Calculated properties

monoclinic CdZrSn5O13 (C2/m); DFT-HSE06; magnetic moment 0.0 μB per atom
tetragonal BaIr5Al5 (P4/nmm); r2SCAN+rVV10; magnetic moment 0.0 μB per atom
monoclinic Mg18Ni8CdInSb8Te12 (Pm); DFT-r2SCAN; magnetic moment 0.0 μB per atom
Bi3ScS6 (P21/c); r2SCAN+rVV10; magnetic moment 0.0 μB per atom